compound	space group	method	remark	magnetization M [μ_B/atom]
Mn2SiO4	Cmcm, orthorhombic	r²SCAN	-	0.0
TiCrAs	P-62m, hexagonal	LDA	-	0.0
Mn2SiON2	Cmc21, orthorhombic	r²SCAN+rVV10	-	0.0
UAlSi	P-6m2, hexagonal	r²SCAN	-	0.0
Mg7TaN2	P-6m2, hexagonal	r²SCAN	-	0.0
Hg4SO4	C2/c	r²SCAN	-	0.0
NaAu2In	Fm-3m, cubic	r²SCAN	-	0.0
Sc2Hf2ZrPt5	Cmcm, orthorhombic	r²SCAN	-	0.0
ScMgCo4	F-43m, cubic	r²SCAN	-	0.9
MnVTe2	R-3m, rhombohedral	r²SCAN+rVV10	-	0.0
Na2CoO3	Cmc21, orthorhombic	r²SCAN+U+rVV10	-	0.0
Ba2Cr5O10	C2/m, monoclinic	r²SCAN	the magnetic order is undecided	0.5
BaZn2BiAs	Pnma, orthorhombic	r²SCAN	-	0.0
YbScAs2	R-3m, rhombohedral	r²SCAN	-	0.0
Li2BeF4	R-3	r²SCAN0	-	0.0
NbMn2B2C	Cmmm, orthorhombic	PBE	-	0.0
CaCeNi4Al2	P-6m2, hexagonal	r²SCAN	-	0.0
antifluorite Mg2Pb	-	PBE	-	0.0
MgAl2S4	I-4, tetragonal	r²SCAN	-	0.0
CsTaCl6	Pmn21	r²SCAN	-	0.0
ZrCuSiP	P4/nmm, tetragonal	r²SCAN+rVV10	-	0.0
Sr4OsO6Cl	P-1, triclinic	r²SCAN+rVV10	-	0.0
MnPdF3	P4/mmm, tetragonal	r²SCAN+U	-	0.0
1H-CaAlSi	P-6m2	PBE	-	0.0